Relaxed structures from a DFT study of C on O's site next to Ge on Al's site in Al2O3 (R-3c)

They can include metastable forms, forms that only their symmetry keeps from distorting, and reference structures, such as a clean host or a free molecule. Many lattices were held, and may come from another functional. Learned potentials proposed many of the starting structures, and made any amorphous part.

A supercell with the defect (31 Al, 1 C, 1 Ge and 47 O atoms, net moment 1 μB), relaxed in r2SCAN:
80
Lattice="4.7596 8.2438 0 9.5191 0 0 4.7596 -2.7479 -8.6642" pbc="T T T"
Al 9.513 0.007 -8.421
Al 14.274 -0.018 -8.39
Al 11.9 4.119 -8.429
Al 16.661 4.125 -8.417
O 5.691 -1.379 -7.571
O 10.435 -1.376 -7.592
O 7.874 -0.114 -7.571
O 12.626 -0.105 -7.575
O 10.242 1.491 -7.579
O 15.001 1.489 -7.577
O 8.061 2.748 -7.569
O 12.829 2.737 -7.603
O 10.245 4.013 -7.584
O 15.008 4.007 -7.579
O 12.63 5.605 -7.585
O 17.381 5.602 -7.56
Al 7.141 1.373 -6.737
Al 11.894 1.372 -6.747
Al 9.525 5.49 -6.739
Al 14.28 5.497 -6.741
Al 7.147 -1.374 -6.256
Al 11.906 -1.378 -6.263
Al 14.287 2.749 -6.263
Al 9.528 2.74 -6.246
O 11.19 0.096 -5.461
O 11.202 2.669 -5.459
O 4.04 -1.487 -5.419
O 8.796 -1.497 -5.419
O 6.41 0.113 -5.423
O 8.609 1.367 -5.39
O 13.373 1.379 -5.418
O 6.419 2.632 -5.414
O 8.799 4.227 -5.397
O 13.558 4.235 -5.425
O 10.98 5.501 -5.414
O 15.739 5.491 -5.426
Al 4.768 0.001 -4.57
Al 9.564 -0.041 -4.556
Al 7.132 4.132 -4.585
Al 11.911 4.134 -4.583
Al 7.143 1.344 -4.097
Al 11.956 1.399 -4.126
Al 9.502 5.531 -4.104
Al 14.273 5.478 -4.095
O 3.327 -0.008 -3.261
O 12.658 2.906 -3.258
O 5.68 4.116 -3.253
O 8.002 -0.037 -3.245
O 5.492 1.265 -3.249
C 10.282 1.291 -3.217
O 7.821 2.874 -3.234
O 10.447 4.211 -3.226
O 7.86 5.386 -3.25
O 12.626 5.389 -3.247
O 15.001 6.917 -3.249
O 10.24 6.987 -3.249
Al 4.765 2.745 -2.407
Ge 9.532 2.766 -2.442
Al 7.124 6.888 -2.418
Al 11.876 6.861 -2.401
Al 4.754 0 -1.929
Al 9.465 -0.004 -1.929
Al 7.099 4.143 -1.928
Al 11.937 4.142 -1.917
O 1.644 -0.116 -1.083
O 6.396 -0.115 -1.07
O 4.024 1.492 -1.09
O 6.21 2.755 -1.078
O 4.043 4.018 -1.072
O 8.788 3.999 -1.107
O 6.408 5.611 -1.074
O 11.172 5.61 -1.075
O 8.595 6.867 -1.086
O 13.343 6.864 -1.069
O 8.758 1.475 -0.993
O 11 2.799 -1.02
Al 2.381 1.364 -0.239
Al 7.109 1.375 -0.222
Al 4.76 5.505 -0.227
Al 9.527 5.506 -0.236

A supercell with the defect (31 Al, 1 C, 1 Ge and 47 O atoms, net moment 1 μB), relaxed in HSE06:
80
Lattice="4.7596 8.2438 0 9.5191 0 0 4.7596 -2.7479 -8.6642" pbc="T T T"
Al 9.513 0.007 -8.42
Al 14.275 -0.019 -8.387
Al 11.9 4.12 -8.428
Al 16.661 4.125 -8.416
O 5.692 -1.38 -7.571
O 10.435 -1.376 -7.592
O 7.873 -0.114 -7.572
O 12.626 -0.104 -7.575
O 10.242 1.491 -7.579
O 15.001 1.488 -7.578
O 8.061 2.748 -7.569
O 12.829 2.737 -7.603
O 10.245 4.012 -7.583
O 15.008 4.007 -7.579
O 12.63 5.605 -7.585
O 17.381 5.603 -7.56
Al 7.141 1.373 -6.738
Al 11.894 1.372 -6.747
Al 9.525 5.489 -6.741
Al 14.281 5.497 -6.742
Al 7.148 -1.374 -6.254
Al 11.907 -1.378 -6.262
Al 14.287 2.748 -6.261
Al 9.527 2.74 -6.245
O 11.191 0.095 -5.461
O 11.201 2.669 -5.459
O 4.04 -1.487 -5.42
O 8.796 -1.497 -5.419
O 6.41 0.113 -5.424
O 8.609 1.366 -5.39
O 13.373 1.38 -5.416
O 6.42 2.632 -5.413
O 8.799 4.228 -5.398
O 13.558 4.235 -5.424
O 10.98 5.501 -5.413
O 15.738 5.491 -5.427
Al 4.768 0.001 -4.57
Al 9.565 -0.042 -4.556
Al 7.132 4.132 -4.587
Al 11.912 4.134 -4.585
Al 7.145 1.343 -4.096
Al 11.955 1.398 -4.123
Al 9.502 5.531 -4.104
Al 14.273 5.478 -4.094
O 3.328 -0.008 -3.26
O 12.658 2.907 -3.257
O 5.681 4.115 -3.253
O 7.859 5.386 -3.251
O 15.001 6.917 -3.25
O 8.002 -0.037 -3.244
O 5.493 1.265 -3.249
C 10.279 1.295 -3.215
O 7.827 2.875 -3.233
O 10.442 4.206 -3.225
O 12.624 5.387 -3.248
O 10.24 6.987 -3.249
Al 4.765 2.744 -2.408
Ge 9.53 2.773 -2.441
Al 7.124 6.889 -2.419
Al 11.875 6.861 -2.402
Al 4.754 -0.001 -1.927
Al 9.464 -0.003 -1.927
Al 7.098 4.145 -1.928
Al 11.939 4.142 -1.915
O 1.645 -0.117 -1.082
O 6.396 -0.116 -1.07
O 4.024 1.492 -1.09
O 6.21 2.756 -1.079
O 4.044 4.018 -1.072
O 8.79 3.996 -1.112
O 6.408 5.611 -1.074
O 11.172 5.609 -1.076
O 8.596 6.866 -1.086
O 13.343 6.864 -1.07
O 8.757 1.479 -0.995
O 10.998 2.798 -1.024
Al 2.38 1.364 -0.241
Al 7.11 1.376 -0.224
Al 4.76 5.505 -0.227
Al 9.527 5.506 -0.237

A supercell with the defect (31 Al, 1 C, 1 Ge and 47 O atoms, net moment 1 μB), relaxed in PBEsol:
80
Lattice="4.7596 8.2438 0 9.5191 0 0 4.7596 -2.7479 -8.6642" pbc="T T T"
Al 9.513 0.007 -8.418
Al 14.274 -0.017 -8.391
Al 11.9 4.119 -8.426
Al 16.66 4.124 -8.414
O 5.693 -1.379 -7.572
O 10.436 -1.376 -7.591
O 7.873 -0.115 -7.571
O 12.625 -0.106 -7.576
O 10.241 1.493 -7.579
O 15.001 1.49 -7.578
O 8.063 2.748 -7.568
O 12.83 2.737 -7.603
O 10.245 4.012 -7.583
O 15.007 4.007 -7.579
O 12.629 5.606 -7.585
O 17.38 5.603 -7.56
Al 7.14 1.373 -6.74
Al 11.895 1.372 -6.749
Al 9.525 5.49 -6.742
Al 14.28 5.497 -6.744
Al 7.147 -1.374 -6.254
Al 11.906 -1.378 -6.261
Al 14.287 2.749 -6.261
Al 9.528 2.74 -6.244
O 11.19 0.098 -5.46
O 11.203 2.668 -5.459
O 4.04 -1.488 -5.421
O 8.796 -1.498 -5.419
O 6.411 0.114 -5.425
O 8.61 1.367 -5.388
O 13.373 1.379 -5.419
O 6.421 2.63 -5.414
O 8.8 4.229 -5.397
O 13.558 4.235 -5.425
O 10.978 5.501 -5.414
O 15.737 5.492 -5.426
Al 4.768 0.001 -4.573
Al 9.563 -0.041 -4.556
Al 7.131 4.132 -4.587
Al 11.911 4.134 -4.585
Al 7.144 1.344 -4.095
Al 11.956 1.398 -4.124
Al 9.501 5.531 -4.103
Al 14.272 5.477 -4.094
O 3.328 -0.009 -3.262
O 12.658 2.907 -3.258
O 5.681 4.115 -3.253
O 8.004 -0.038 -3.248
O 5.492 1.264 -3.25
C 10.284 1.287 -3.214
O 7.818 2.875 -3.234
O 10.449 4.213 -3.224
O 7.859 5.385 -3.249
O 12.625 5.388 -3.248
O 14.998 6.918 -3.247
O 10.24 6.989 -3.25
Al 4.765 2.745 -2.408
Ge 9.532 2.764 -2.449
Al 7.124 6.89 -2.42
Al 11.876 6.86 -2.402
Al 4.755 0 -1.927
Al 9.465 -0.005 -1.926
Al 7.1 4.144 -1.925
Al 11.937 4.141 -1.915
O 1.644 -0.117 -1.083
O 6.398 -0.117 -1.07
O 4.025 1.492 -1.09
O 6.209 2.755 -1.078
O 4.046 4.016 -1.072
O 8.788 3.997 -1.106
O 6.408 5.613 -1.073
O 11.173 5.61 -1.075
O 8.594 6.867 -1.086
O 13.341 6.863 -1.07
O 8.76 1.475 -0.993
O 11.001 2.801 -1.018
Al 2.38 1.365 -0.242
Al 7.109 1.375 -0.224
Al 4.76 5.504 -0.228
Al 9.527 5.505 -0.24

A supercell with the defect (31 Al, 1 C, 1 Ge and 47 O atoms, net moment 1 μB), relaxed in RPBE:
80
Lattice="4.7596 8.2438 0 9.5191 0 0 4.7596 -2.7479 -8.6642" pbc="T T T"
Al 9.514 0.007 -8.418
Al 14.274 -0.016 -8.392
Al 11.9 4.119 -8.426
Al 16.661 4.124 -8.415
O 5.689 -1.379 -7.572
O 10.431 -1.376 -7.591
O 7.876 -0.111 -7.57
O 12.627 -0.103 -7.576
O 10.244 1.489 -7.578
O 15.003 1.487 -7.578
O 8.059 2.748 -7.568
O 12.825 2.738 -7.601
O 10.247 4.016 -7.583
O 15.009 4.01 -7.579
O 12.631 5.603 -7.585
O 17.382 5.599 -7.56
Al 7.14 1.373 -6.74
Al 11.894 1.372 -6.748
Al 9.525 5.491 -6.742
Al 14.28 5.498 -6.743
Al 7.148 -1.374 -6.254
Al 11.906 -1.378 -6.261
Al 14.287 2.749 -6.261
Al 9.527 2.74 -6.243
O 11.188 0.094 -5.459
O 11.199 2.671 -5.456
O 4.038 -1.483 -5.421
O 8.795 -1.494 -5.418
O 6.408 0.11 -5.425
O 8.614 1.367 -5.387
O 13.376 1.379 -5.419
O 6.418 2.634 -5.414
O 8.798 4.225 -5.396
O 13.556 4.232 -5.425
O 10.982 5.502 -5.414
O 15.741 5.492 -5.426
Al 4.768 0.002 -4.572
Al 9.564 -0.04 -4.555
Al 7.131 4.132 -4.588
Al 11.911 4.135 -4.585
Al 7.143 1.343 -4.097
Al 11.954 1.397 -4.123
Al 9.501 5.532 -4.104
Al 14.272 5.478 -4.094
O 3.324 -0.009 -3.261
O 12.658 2.903 -3.257
O 5.677 4.115 -3.253
O 8.002 -0.036 -3.247
O 5.493 1.268 -3.25
C 10.288 1.282 -3.216
O 7.816 2.87 -3.235
O 10.447 4.214 -3.227
O 7.862 5.388 -3.249
O 12.627 5.392 -3.248
O 15.002 6.914 -3.247
O 10.242 6.986 -3.25
Ge 9.534 2.76 -2.453
Al 4.765 2.745 -2.408
Al 7.124 6.889 -2.419
Al 11.876 6.86 -2.402
Al 4.754 0 -1.927
Al 9.467 -0.005 -1.929
Al 7.1 4.144 -1.924
Al 11.938 4.141 -1.915
O 1.642 -0.113 -1.084
O 6.395 -0.113 -1.071
O 4.023 1.489 -1.09
O 6.213 2.755 -1.078
O 4.044 4.02 -1.072
O 8.784 4.002 -1.102
O 6.407 5.61 -1.073
O 11.171 5.607 -1.075
O 8.598 6.867 -1.086
O 13.346 6.863 -1.07
O 8.759 1.469 -0.994
O 11.007 2.8 -1.018
Al 2.381 1.364 -0.242
Al 7.109 1.375 -0.225
Al 4.76 5.505 -0.228
Al 9.527 5.506 -0.239
